Simulation summary

N_O + F near the interface of amorphous Al2O3 on amorphous InGaZnO4, depth in a-InGaZnO4 = 0.2 Å, relative to interface 1 by HISS (remark: one site in one model; shallow levels aren't counted; includes a wider rearrangement of the stack; its depth differs with its charge) -> thermodynamically stable charge state with E_F at the valence band maximum of amorphous InGaZnO4 6 e
C_O + H near the interface of amorphous SiO2 on amorphous InGaZnO4, depth in a-SiO2 = 1.2 Å, relative to interface 1 by hybrid DFT (HSE06) (remark: one site in one model; shallow levels aren't counted; the passivant doesn't stay bonded at the defect; includes a wider rearrangement of the stack) -> thermodynamically stable charge state with E_F at the valence band maximum of amorphous InGaZnO4 7 e, stable charge state at the CBM of amorphous InGaZnO4 -1 e
interstitial O near the interface of amorphous HfO2 on amorphous InGaZnO4, 6.9 Å into the amorphous InGaZnO4 from interface 2, bonded to 1 In + 1 O + 1 Zn at charge 0, bonded to 1 Ga + 3 Zn at charge -2 by TASK (remark: one site in one model; shallow levels aren't counted; includes a wider rearrangement of the stack; the defect moves or rebonds away from this site; its depth differs with its charge) -> thermodynamically stable charge state with E_F at the valence band maximum of amorphous InGaZnO4 0.00 e, stable charge state at the CBM of amorphous InGaZnO4 -2 e